Computed values

Al2LaGe2 (P-3m1, No. 164) / r²SCAN / density of electronic states g(E) within roughly 0.4 eV on either side of the Fermi level 0.349 states/eV per atom
Ta3Co6AsP5 (P31c), far pair / r²SCAN / density of electronic states g(E) within roughly 0.4 eV on either side of the Fermi level 0.554 states/eV per atom / pairwise interaction energy ΔE_int (positive = repulsive) -0.035 eV
Ga2Ti5N3 (R-3m, No. 166) / v2-sregTM / density of electronic states g(E) within roughly 0.4 eV on either side of the Fermi level 0.462 states/eV per atom
ZnCaBa (P4/mmm, No. 123), Sr at the Ba position, 12.5% Sr doping / HSE06 / density of electronic states g(E) within roughly 0.4 eV on either side of the Fermi level 0.749 states/eV per atom
cubic perovskite BaMoO3 (Pm-3m), Na substituting for Ba, 25% Na / HISS / density of electronic states g(E) within roughly 0.4 eV on either side of the Fermi level 0.266 states/eV per atom
Nb3Te (Pm-3n, No. 223) / PBEsol / density of electronic states g(E) within roughly 0.4 eV on either side of the Fermi level 0.508 states/eV per atom / isotropic shear modulus μ (Hill approximation) 96.45 GPa / VRH-averaged elastic modulus E 246.2 GPa / single-crystal elastic constant C11 330.0 GPa / single-crystal elastic constant C12 110.1 GPa / single-crystal elastic constant C44 88.37 GPa
Fe2La2GeSi (P4mm, No. 99) / HISS / density of electronic states g(E) within roughly 0.4 eV on either side of the Fermi level 0.619 states/eV per atom
MnP-type MoAs (Pnma, No. 62) / HSE06 / density of electronic states g(E) within roughly 0.4 eV on either side of the Fermi level 0.414 states/eV per atom / isotropic shear modulus μ (Hill approximation) 100.1 GPa / VRH-averaged elastic modulus E 257.1 GPa / VRH Poisson's ratio 0.284 / longitudinal sound speed in the polycrystalline material 6.094 km/s / transverse elastic wave velocity in the polycrystal 3.348 km/s
Ni5MnSb (P4/mmm, No. 123), neutral missing Sb atom, 28-site supercell / r²SCAN / density of electronic states g(E) within roughly 0.4 eV on either side of the Fermi level 0.755 states/eV per atom / spin polarisation of the electronic states near the Fermi level -32.56 % / net magnetic moment of the simulation cell (spin only) 24.08 Bohr magnetons / maximum local spin moment 3.663 Bohr magnetons
Zn2Hf3Y2 (R3m, No. 160), Cd at the Zn position (next to 4 Hf, 4 Y and 3 Zn), 1 in every 8 substituted / r²SCAN+D3(BJ)-ATM+SOC / density of electronic states g(E) within roughly 0.4 eV on either side of the Fermi level 0.665 states/eV per atom
purple plague (AuAl2) (Fm-3m), Ga substituting for Al, 1 in 16 / rSCAN / density of electronic states g(E) within roughly 0.4 eV on either side of the Fermi level 0.283 states/eV per atom
ScPdSi (P31m) / r²SCAN / density of electronic states g(E) within roughly 0.4 eV on either side of the Fermi level 0.492 states/eV per atom
WNb3SeTe7 (Cm, No. 8) / rVV10 / density of electronic states g(E) within roughly 0.4 eV on either side of the Fermi level 0.657 states/eV per atom
Ga2LaSr (P-1, No. 2), neutral Ga-on-La antisite defect, 32-site supercell / vdW-DF-cx / density of electronic states g(E) within roughly 0.4 eV on either side of the Fermi level 0.768 states/eV per atom
Mg2Ag5Cu (Pbam) / PBEsol / density of electronic states g(E) within roughly 0.4 eV on either side of the Fermi level 0.289 states/eV per atom
Ta2W4CN5 (P3m1), Ti substituting for W (site 1 of 4), 6.25% Ti / PBEsol / density of electronic states g(E) within roughly 0.4 eV on either side of the Fermi level 0.319 states/eV per atom
Y6Sb2AsTe3 (P-1, No. 2), neutral missing Te atom (site 2 of 2), 36-site supercell / r²SCAN / density of electronic states g(E) within roughly 0.4 eV on either side of the Fermi level 0.384 states/eV per atom
PdPtZrMg (F-43m, No. 216), Cu at the Mg position, 1 in every 8 substituted / HSEsol / density of electronic states g(E) within roughly 0.4 eV on either side of the Fermi level 0.476 states/eV per atom
Pd8Pt (I4/mmm, No. 139), neutral missing Pd atom (next to 10 Pd and 2 Pt), 27-site supercell / HSE06 / density of electronic states g(E) within roughly 0.4 eV on either side of the Fermi level 1.230 states/eV per atom
Mn2SrGe2 (Fmmm, No. 69) / PBEsol+SOC / density of electronic states g(E) within roughly 0.4 eV on either side of the Fermi level 0.788 states/eV per atom / maximum absolute local orbital moment 0.022 Bohr magnetons
LaNiCu11 (P-1), neutral Cu vacancy (next to 9 Cu, 2 La and 1 Ni), 26-atom cell / mBEEF / density of electronic states g(E) within roughly 0.4 eV on either side of the Fermi level 0.378 states/eV per atom
Al5RuW2 (P4/mmm, No. 123) / PBEsol / density of electronic states g(E) within roughly 0.4 eV on either side of the Fermi level 0.589 states/eV per atom
NbZrGe2Sb2 (P4mm, No. 99), neutral interstitial C atom, 24-site supercell / OFR2 / density of electronic states g(E) within roughly 0.4 eV on either side of the Fermi level 0.334 states/eV per atom
Ag3Au13 (Amm2, No. 38), Cu at the Ag position (next to 2 Ag and 10 Au), 1 in every 6 substituted / LDA (remark: doubtful) / density of electronic states g(E) within roughly 0.4 eV on either side of the Fermi level 0.269 states/eV per atom
Ti2NbCr3N6 (P3m1, No. 156) / r²SCAN / density of electronic states g(E) within roughly 0.4 eV on either side of the Fermi level 0.262 states/eV per atom / spin polarisation of the electronic states near the Fermi level -28.58 % / maximum local spin moment 2.533 Bohr magnetons
Nb48Te15Br (Pm-3) / HSE06 / density of electronic states g(E) within roughly 0.4 eV on either side of the Fermi level 0.451 states/eV per atom
In3Pd2 (P-3m1, No. 164), Cd at the In position (6-fold site), 1 in every 18 substituted / PBEsol / density of electronic states g(E) within roughly 0.4 eV on either side of the Fermi level 0.282 states/eV per atom
Ti5TaC5 (P-1) / PBEsol / density of electronic states g(E) within roughly 0.4 eV on either side of the Fermi level 0.357 states/eV per atom
Sc5Si3 (P6_3/mcm, No. 193), neutral missing Sc atom (15-fold site), 32-site supercell / MS2 / density of electronic states g(E) within roughly 0.4 eV on either side of the Fermi level 0.649 states/eV per atom
PdPt2V (P4/mmm, No. 123) / PBEsol / density of electronic states g(E) within roughly 0.4 eV on either side of the Fermi level 1.003 states/eV per atom / spin polarisation of the electronic states near the Fermi level 68.56 % / maximum local spin moment 1.353 Bohr magnetons
MoW4Ge5Si5 (Cm, No. 8) / PBEsol / density of electronic states g(E) within roughly 0.4 eV on either side of the Fermi level 0.193 states/eV per atom
Ni5Al3 (Cmmm), Ag substituting for Ni (next to 6 Al and 7 Ni), 1 in 20 / PBEsol / density of electronic states g(E) within roughly 0.4 eV on either side of the Fermi level 0.469 states/eV per atom